DFT results

DFT-PBE run on CeLaTa2Se2 [P4mm] finished: E_f = -0.6 eV per atom
DFT (LDA) run on RuPd [R-3m], superlattice, 1/1 stacking finished: ρλ along the c-axis = 4.550 10⁻¹⁶ Ω m²
PET-MAD-S 1.6 (machine-learned potential) run on Ga3PAsSb [Cm] finished: volume = 24 Å³ per atom
DFT (r2SCAN) run on InSe (indium monoselenide), two-dimensional structure, bilayer, 180° twist, Se above a hollow site finished: ionization energy = 5.9 eV
DFT-PBEsol run on TaAlAg2 [Pccm], superlattice, 2/2 stacking finished: mean separation ⟨d⟩ between tantalum and its 10 closest neighbors = 2.860 Å
r2SCAN+rVV10 run on ZrS2, sheet, two layers, parallel, S over a deeper S finished: EA = 5.4 eV
PET-OMAD-S (machine-learned potential) run on SnGeSeS [Cm], superlattice, 2/2 stacking finished: E_f = -0.3 eV per atom
DFT-PBE run on InSn [P3m1], superlattice, 2/2 stacking finished: density of states N(E) averaged over approximately EF ± 0.4 eV = 0.506 states/eV per atom
MACE-MPA-0 (machine-learned potential) run on Ni2GeAl [P4/mmm] (remark: doubtful: it relaxed to a cell whose proportions differ from the given one's by over 8%) finished: elastic modulus C44 = 52.44 GPa, highest Γ-point phonon frequency of the simulation cell = 291.7 cm⁻¹
rev-vdW-DF2 run on NbWS3Te [P3m1], superlattice, 2/2 stacking finished: E_f = -0.8 eV per atom
PBE+D3(BJ) run on In2GaSe4, sheet, two layers, turned 180°, Se over In (remark: doubtful) finished: work function Φ = 4.2 eV
MACE-MPA-0 (machine-learned potential) run on HfTiZr2N4 [Pmm2], superlattice, 1/1 stacking finished: E_f = -1.7 eV per atom
HSE06@PBE run on SnBiSbTe4, two-dimensional structure, untwisted bilayer, Te over a subsurface Te site of the other layer finished: computed lowest direct bandgap = 0.674 eV
DFT (LDA) run on BaSrPt2As2 [P-3m1], superlattice, 1/1 stacking finished: density of states N(E) averaged over approximately EF ± 0.4 eV = 0.553 states/eV per atom
revTPSS run on TiVSiGe [Pmmn], 1 + 1 superlattice (remark: doubtful: it includes the strain energy of another functional's geometry) finished: E_f = -0.5 eV per atom
HSE06@PBE run on WSeTe, two-dimensional structure, two monolayers in the same orientation, tellurium above selenium (remark: doubtful) finished: ionization energy = 5.5 eV
hybrid DFT (HSE06) run on BP (boron phosphide), two-dimensional structure finished: ionization energy = 5.4 eV
SevenNet-0+D3(BJ) (machine-learned potential) run on PtSe2 (platinum diselenide), two-dimensional structure, bilayer, 180° twist, Se on top of Se finished: interlayer binding energy Eb of the two sheets = 0.471 J m-2
DFT-PBE run on AgCu2In [P4/mmm] finished: unit cell dimension a = 4.152 Å, c-axis length = 3.693 Å, mass density = 9.121 g/cm³, average nearest-neighbor distance ⟨dNN⟩ = 2.779 Å, mean separation ⟨d⟩ between copper and its 12 closest neighbors = 2.831 Å
revPBE+D3(BJ) run on SrCa [P4/mmm], 1 + 1 superlattice finished: computed bandgap = 0.0 eV
PBE+D3(BJ) run on ScSbTe3, sheet, two layers, turned 180°, Te over Sb (remark: doubtful) finished: EA = 3.3 eV
AM05 run on ScY2GaN4 [R-3m] finished: computed bandgap = 0.5 eV
r2SCAN+D3(BJ) run on BiSbSe2Te, two-dimensional structure, parallel-stacked bilayer, Se on top of Se finished: interlayer binding energy Eb of the two sheets = 0.183 J m-2
PET-MAD-S 1.6 (machine-learned potential) run on HfZrCN [P-6m2], superlattice, 2/2 stacking finished: E_f = -1.4 eV per atom
DFT-PBE run on Nb6GaSb [Pm-3], superlattice, 1/1 stacking finished: mass density = 8.640 g/cm³, average nearest-neighbor distance ⟨dNN⟩ = 2.694 Å, unit cell dimension a = 5.241 Å, mean separation ⟨d⟩ between gallium and its 12 closest neighbors = 2.929 Å, mean separation ⟨d⟩ between antimony and its 12 closest neighbors = 2.931 Å
DFT-PBE run on In2AlGaO6 [R3], 2 + 2 superlattice finished: E_f = -1.9 eV per atom
DFT (r2SCAN) run on Sn2SiGe [P2/m], superlattice, 1/1 stacking finished: computed bandgap = 0.0 eV
PBE+D3(BJ) run on BiSbTe3, two-dimensional structure, parallel-stacked bilayer, Te on top of Te finished: EA = 4.2 eV
PBE+D3(BJ) run on W2S3Se [P3m1] finished: one-third of the trace of the high-frequency dielectric tensor = 12.07, polarization-averaged long-wavelength refractive index = 3.474
revTPSS run on TaW3 [R-3m] finished: density of states N(E) averaged over approximately EF ± 0.4 eV = 0.398 states/eV per atom
PET-OMat-S (machine-learned potential) run on PtNiSiGe [P21], superlattice, 2/2 stacking finished: E_f = -0.5 eV per atom
PBE+D3(BJ) run on Sb2SSeTe, two-dimensional structure, bilayer, one layer rotated by 180°, Te directly above Sb (remark: doubtful) finished: EA = 5.5 eV